* ordered Sn₀.₂₅Si₀.₇₅C (Pm): PBE (remark: doubtful: it includes the strain energy of another functional's geometry) formation energy from the elements 0.65 eV atom⁻¹
* EuRb₂Tl₇ (Cmcm): PBE+U maximum spin magnetic moment on a single atom 6.770 μ_B